With collision-limit rate theory on CCSD(T)//ωB97X-D3(BJ), we obtain for the gas-phase ligand exchange Al(C2H5)2F + Zn(C2H5)2 → Al(C2H5)3 + Zn(C2H5)F (remark: not checked against measurements; no saddle was found, and the real rate may be far lower) a log10 rate constant (upper bound, cm3 molecule-1 s-1, 100 °C, high-P limit) of -23.8, a log10 rate constant (upper bound, cm3 molecule-1 s-1, 200 °C, high-P limit) of -20.9, a log10 rate constant (upper bound, cm3 molecule-1 s-1, 300 °C, high-P limit) of -19.0 and a log10 rate constant (upper bound, cm3 molecule-1 s-1, 400 °C, high-P limit) of -17.6.